| Formula | Space group | Case | Theory | Mean tensile surface stress (τ11 + τ22)/2 [N/m] |
|---|---|---|---|---|
| CdTe | P6422 | (10-12) surface, ending in CdTe over CdTe and CdTe | r²SCAN+rVV10 | 0.6 |
| tetragonal GaCrTaO6(100) surface | P4_2nm | outermost layer 3 O, subsurface GaCrTa | r²SCAN | -1.0 |
| orthorhombic ScMnFe(011) surface | Imma | outermost layer a half-occupied layer of Fe, subsurface Sc | r²SCAN | 0.8 |
| orthorhombic Y6PdTe2(001) surface | Pnma | outermost layer Te, subsurface Y and Y | r²SCAN+rVV10 | 0.9 |
| triclinic CuScW2O8(1-11) surface | P-1 | outermost layer O, subsurface O and O | r²SCAN | 1.8 |
| orthorhombic ThReB4(131) surface | Cmmm | outermost layer 2 B, subsurface ReB | r²SCAN | 3.6 |
| trigonal BaYPd2As2(01-12) surface | P-3m1 | outermost layer Pd, subsurface As | r²SCAN | 0.7 |
| hexagonal NdAgPb(10-10) surface | P6_3mc | outermost layer a half-occupied layer of Nd, subsurface AgPb | r²SCAN | -0.5 |